Computed values

formula & functional & remark & result \\
\hline
single Ni atom adsorbed on Cu(100) at a biaxial strain of −1.5% & RPBE & not checked against measurements & minimum activation energy for surface diffusion by hopping 0.713 eV; barrier for replacement of a surface-layer atom by the adatom (exchange process) 0.828 eV \\
individual Hf atom on the (111) surface of Pt & r2SCAN+rVV10 & this method missed its lab check on barriers; the program warned about an electronic state & minimum activation energy for surface diffusion by hopping 0.190 eV \\
isolated Au atom adsorbed on bare α-SiO₂(0001) terminated by Si–O–Si siloxane bridges & r2SCAN+rVV10 & this method missed its lab check on barriers & minimum activation energy for surface diffusion by hopping 0.053 eV \\
one W atom adsorbed on the Ag(111) slab with an applied equibiaxial tensile strain of 3% & r2SCAN+rVV10 & not checked against measurements & minimum activation energy for surface diffusion by hopping 0.029 eV \\
one Ti atom adsorbed on the W(110) slab with an applied equibiaxial tensile strain of 3% & GGA-PBEsol & not checked against measurements & minimum activation energy for surface diffusion by hopping 0.500 eV \\
a single Ti adatom on Rh(111) under 3% of biaxial compression & r2SCAN+rVV10 & not checked against measurements; the slab's magnetism may be an artefact & minimum activation energy for surface diffusion by hopping 0.270 eV \\
isolated W adatom on one Ru layer pseudomorphic with Mo(110) & RPBE & not checked against measurements; probably depends on the cell's size; the added element's arrangement is assumed & minimum activation energy for surface diffusion by hopping 0.687 eV; barrier for replacement of a surface-layer atom by the adatom (exchange process) 0.430 eV \\
individual Cr atom on the (111) surface of Al & RPBE & the same calculation in r2SCAN+rVV10 missed its lab check on barriers & minimum activation energy for surface diffusion by hopping 0.016 eV \\
individual In adatom on a bare (1̄11)-oriented monoclinic ZrO₂ substrate & HSE06//r2SCAN+rVV10 & the same calculation in r2SCAN+rVV10 missed its lab check on barriers & minimum activation energy for surface diffusion by hopping 0.282 eV; hopping diffusion barrier along the second easiest direction 0.315 eV \\
single tantalum adatom on bare WC(0001) ending in W & r2SCAN+rVV10 & this method missed its lab check on barriers & minimum activation energy for surface diffusion by hopping 0.424 eV \\
individual C atom on the (101̄0) surface of Ru & r2SCAN+rVV10 & this method missed its lab check on barriers; the slab's magnetism may be an artefact & minimum activation energy for surface diffusion by hopping 0.724 eV \\
Ni/1T-HfSe₂ monolayer (single adatom) & rev-vdW-DF2 & the same calculation in r2SCAN+rVV10 missed its lab check on barriers & minimum activation energy for surface diffusion by hopping 0.888 eV \\
a single F adatom on monolayer 1T-SnS2 & rev-vdW-DF2 & the same calculation in r2SCAN+rVV10 missed its lab check on barriers; the program warned about an electronic state & minimum activation energy for surface diffusion by hopping 0.407 eV \\
a single N adatom on Nb(100) & GGA-PBEsol & the same calculation in r2SCAN+rVV10 missed its lab check on barriers & minimum activation energy for surface diffusion by hopping 1.794 eV \\
Bi_1 on clean RuAl(110) & rev-vdW-DF2 & the same calculation in r2SCAN+rVV10 missed its lab check on barriers & minimum activation energy for surface diffusion by hopping 0.526 eV \\
a single Co adatom on Ti(0001) under 3% of biaxial tension & RPBE & not checked against measurements; the adatom is metastable, as it's lower once it enters or rearranges the surface; functionals disagree on its spin & minimum activation energy for surface diffusion by hopping 0.207 eV \\
isolated Ag atom adsorbed on α-Al₂O₃(0001) bearing 15.3 μ-OH groups per nm² & rev-vdW-DF2 & the same calculation in r2SCAN+rVV10 missed its lab check on barriers & minimum activation energy for surface diffusion by hopping 0.203 eV; hopping diffusion barrier along the second easiest direction 0.280 eV \\
single Ti atom adsorbed on Au(111) at a biaxial strain of −3% & RPBE & not checked against measurements; the search for paths was incomplete; a lower site may have been missed; the adatom is metastable, as it's lower once it enters or rearranges the surface & minimum activation energy for surface diffusion by hopping 0.077 eV; barrier for replacement of a surface-layer atom by the adatom (exchange process) 0.180 eV \\
a single W adatom on two layers of pseudomorphic W on Ta(110) & RPBE & not checked against measurements; the added element's arrangement is assumed & minimum activation energy for surface diffusion by hopping 0.981 eV \\
individual Au atom on the (100) surface of Pd & GGA-PBEsol & the same calculation in r2SCAN+rVV10 missed its lab check on barriers & minimum activation energy for surface diffusion by hopping 0.705 eV; barrier for replacement of a surface-layer atom by the adatom (exchange process) 0.984 eV \\
W_1 on clean NiAl(110) & rev-vdW-DF2 & the same calculation in r2SCAN+rVV10 missed its lab check on barriers & minimum activation energy for surface diffusion by hopping 1.006 eV \\
single Bi adatom on bare CoSi2(111), ending in a Si-Co-Si trilayer & r2SCAN+rVV10 & this method missed its lab check on barriers & minimum activation energy for surface diffusion by hopping 0.625 eV \\
Nb_1 on clean TaC(100) & r2SCAN+rVV10 & this method missed its lab check on barriers & minimum activation energy for surface diffusion by hopping 0.291 eV \\